Compound & Space group & System & Theory & Electron affinity [eV] \\
\hline
rhombohedral ordered PbS$_{0.2}$Te$_{0.8}$(11-20) surface & R-3m & 9.0-Å-thick slab & r²SCAN & 3.62 \\